compound & space group & case & theory & remark & result \\
\hline
bixbyite In$_{2}$O$_{3}$ & Ia-3 & complex formed by a nitrogen atom occupying an oxygen lattice site and a tin atom occupying an indium lattice site (NO–SnIn), in its lowest form at each charge & HSE06 & not checked against measurements & defect relaxation volume in charge state +1 at E$_{F}$ = E$_{VBM}$ 0.3 Å3; relaxation volume for q = +1, E$_{F}$ at the CBM 6.3 Å3 \\
amorphous multicomponent oxide with In, Ga and Zn cations in a mole ratio of 1:3:2 & - & In atom (bonded to 6 O; to 5 O without the defect; 2.98 Å from the defect) at an O vacancy (charge +2; the missing O was bonded to 2 In and 1 Ga; nearest metals In at 2.2 Å, Ga at 2.8 Å, In at 3.0 Å, Zn at 3.2 Å and Ga at 3.3 Å) & HSE06 on r2SCAN geometries & such values missed their lab check, which had only other elements; a learned potential made the glass & QCC C_Q for In-115 348 MHz \\
N(CH$_{3}$)$_{2}$* → CH$_{3}$NCH$_{2}$* + H* on C-precovered, Al-terminated Al$_{3}$Ti(110) (11.4 C/nm²) & - & 1.4 nm² cell & harmonic transition-state theory on rev-vdW-DF2 & this method missed its lab check on clean surfaces' barriers; the surface itself rearranges; an adsorbed state may be short-lived; the barrier may be too high, as the path starts above the reactants' lowest state; may include a further rebuilding of the surface & log10(k$_{f}$/s⁻¹) at 200 °C 1.6; log10(k$_{f}$/s⁻¹) at 300 °C 3.7; log10(k$_{f}$/s⁻¹) at 400 °C 5.1 \\
amorphous In-Zn oxide (In:Zn = 2:1) & - & In atom (bonded to 5 O; 2.67 Å from the defect) at interstitial H (charge -1; as a hydroxyl; nearest metals Zn at 2.5 Å, Zn at 2.6 Å, Zn at 2.6 Å, In at 2.7 Å and In at 2.8 Å) & r²SCAN & not checked against measurements; a learned potential made the glass; it may ionize in a larger cell; metals trap two of the electrons, and in HSE06 such forms are almost never as stable as charge +1; without the cell's charged background, about 0.2 eV higher per unit of positive charge; with the core hole its sign may differ & initial-state In 1s core-level shift (CLS) from the mean In binding energy in the defect-free film 0.20 eV; In 1s binding energy shift in the initial-state approximation, relative to the same atom without the defect 0.19 eV \\
first intermediate in the aqueous cleavage of the Ge-Ge bond of Ge(GeH3)2F-GeH3 (a cluster model of germanium) by OH⁻ & - & 3 further explicit waters, etchant at 1 mol/L, associative path; at this point: adduct & ωB97M-V/SMD//B3LYP-D4 & - & Ge–Ge(leaving group) Wiberg bond index 0.96; IAO charge on the central Ge atom 0.46 e; IAO-derived partial atomic charge on the Ge being displaced 0.27 e; Wiberg bond index of the newly formed Ge–O bond 0.53 \\
MgO & - & carbon in an interstitial position (C$_{\mathrm{i}}$), neutral, 2 unpaired electrons & HSE06 (partly with r2SCAN force constants) + T-matrix & not checked against measurements; leaves out scattering by the defect's spin or reorientation & lowest resonant phonon-scattering frequency, sharp or broad, from the scattering phase shifts 5.1 THz \\
α-cristobalite SiO$_{2}$(101) surface with 4.9 single silanol groups per nm² & - & band of the skeletal bend at CH bonded to two C and Hf (the lower in wavenumber of 2 such; 2 modes per cell) at the reacting site after the step O-Hf(C5H5)(NMe2)(OH)* + H2O → O-Hf(C5H5)(OH)2* + HNMe2 (earlier: HfCp(NMe2)3 binds at O-H and loses NMe2 as HNMe2, then H2O replaces the grafted group's NMe2 with OH, releasing HNMe2), 1.6 nm² cell & rev-vdW-DF2 & not checked against measurements; the product may have lower forms & per-cell infrared absorption intensity for light polarized normal to the surface 0.5 km/mol \\
amorphous multicomponent oxide with In, Ga and Zn cations in a mole ratio of 1:4:1 & - & Ga atom (bonded to 5 O at 1.85 to 2.04 Å), defect-free, quenched sample 5 & LAK on r2SCAN geometries & such values missed their lab check; a learned potential made the glass & ⁷¹Ga quadrupole coupling C_Q (eQV_zz/h) -14.7 MHz \\
baddeleyite (ZrO$_{2}$) & - & copper atom occupying a zirconium lattice site (CuZr), net spin 3 μB at charge +2 and 2 μB at charge +1 & DD-r2SCAN & the same atoms are lower as another defect; the spin is unsure; such values missed their lab check & effective phonon energy at charge +2, +2/+1 configuration coordinate 33 meV; E$_{rel}$ (q = +1, from the q = +2 geometry) 1.34 eV; Huang–Rhys factor S for relaxation in charge state +1 from the geometry of charge state +2 32; effective phonon energy at charge +1, +2/+1 configuration coordinate 37 meV; PL FWHM (0 K, electron capture, initial charge +2) 0.58 eV \\
unsaturated Si bond (back bonds to two Si and one O) near SiO$_{2}$/Si(001), model 3 & - & 0.7 Å into the Si from interface 2, total charge 0, reaction: Si• + H2O → Si-OH + H & RPBE + transition-state theory with a kT/h prefactor & one path at one site in one model; the bonds that change differ from those named; the released atom ends up bonded, not free; only one step of a longer route, starting from an intermediate; not checked against measurements & base-10 logarithm of the reverse rate constant (s⁻¹) including zero-point energy at 125 °C 3.8; base-10 logarithm of the reverse rate constant (s⁻¹) including zero-point energy at 400 °C 7.8 \\
hexagonal wurtzite GaN with 4.17% anion-site As doping & - & stress-free, Ga48N46As2 cell, single domain & GGA-PBEsol & not checked against measurements & 33 component of the piezoelectric stress tensor e 0.76 C/m2; 31 component of the piezoelectric stress tensor e -0.38 C/m2; 15 component of the piezoelectric stress tensor e -0.26 C/m2; effective e$_{31}$ of a clamped film -0.56 C/m2 \\
beta-Si$_{3}$N$_{4}$ & P6$_{3}$/m & complex formed by a hafnium atom occupying a silicon lattice site and oxygen in an interstitial position (Hf$_{\mathrm{Si}}$–O$_{\mathrm{i}}$), net spin 1 μB at charge -1 and 0 μB at charge -2, in a metastable form at charge -2 & HISS & one charge is never the lowest (negative U); this method missed its lab check & double acceptor level (-/2-) above E$_{v}$ 2.77 eV; double acceptor level (-/2-) below E$_{c}$ 3.85 eV \\
α-Al2O3 & R-3c & Ga on Al's site next to a vacancy of O, charge +1, spin 1/2, about C1 symmetry, nucleus: Al with 5 O at 1.78 to 1.96 Å, 2.88 Å from the atom with the most spin & DD-PBE0 on HSE06 geometries & this charge is never the stable one & e²qQ/h of ²⁷Al 5.66 MHz; integrated spin magnetization in the atom's Voronoi volume 0.078 electrons \\
gas-phase ion-pair formation e⁻ + InMe3(NCMe) → InMe2(NCMe)⁺ + CH3⁻ + e⁻ & - & NCMe: acetonitrile & CCSD(T)//ωB97X-D3(BJ) & not checked against measurements & thermochemical threshold E$_{th}$(0 K) 7.60 eV \\
precursor complex in the gas-phase ligand metathesis of Al(C$_{2}$H$_{5}$)Cl$_{2}$ with Zn(C$_{2}$H$_{5}$)$_{2}$ giving Al(C$_{2}$H$_{5}$)$_{2}$Cl and Zn(C$_{2}$H$_{5}$)Cl & - & singlet & PW6B95-D3(BJ)//ωB97X-D3(BJ) & not checked against measurements & H(298 K) − ΣH(free reactants, 298 K) -30.8 kJ/mol \\
GaN & - & complex formed by an iron atom occupying a gallium lattice site and a germanium atom occupying a gallium lattice site (FeGa–GeGa), charge 0, spin 2, about C1 symmetry, nucleus: Ga with 4 N at 1.92 to 1.96 Å, 3.15 Å from the atom with the most spin, the lower in isotropic coupling's size of 2 such & HSE06 & the isotropic part lacks core polarization & smallest-magnitude principal value of the ⁶⁹Ga hyperfine tensor 8.49 MHz; intermediate-magnitude principal value of the ⁶⁹Ga hyperfine tensor 9.46 MHz; gallium-69 hyperfine parameter along the principal axis of strongest coupling 11.1 MHz \\